Simulation summary

According to B3LYP-D4/C-PCM, the fourth transition state in the aqueous cleavage of the Ge-N bond of GeF3-NHGe(OH)3 (a cluster model of the oxidised surface of a nitride of Ge) by F⁻ (3 further explicit waters, etchant at 1 mol/L, associative path; at this point: Ge-N breaks) has a Ge–N distance to the leaving group of 3.474 angstrom and a modulus of the imaginary frequency ω_i of 45 cm-1.

According to B3LYP-D4/C-PCM, the fourth intermediate in the aqueous cleavage of the Ge-N bond of GeF3-NHGe(OH)3 (a cluster model of the oxidised surface of a nitride of Ge) by HCl (3 further explicit waters, etchant at 1 mol/L, its parts already together, associative path; at this point: adduct) has a Ge–N distance to the leaving group of 2.093 angstrom.

At the B3LYP-D4/C-PCM level, the second transition state in the aqueous cleavage of the Ge-N bond of GeF3-NHGe(OH)3 (a cluster model of the oxidised surface of a nitride of Ge) by H2O2 (keeping its O-O bond) (3 further explicit waters, etchant at 1 mol/L, associative path; at this point: H transfer) shows a Ge–N distance to the leaving group of 1.823 angstrom and a modulus of the imaginary frequency ω_i of 569 cm-1.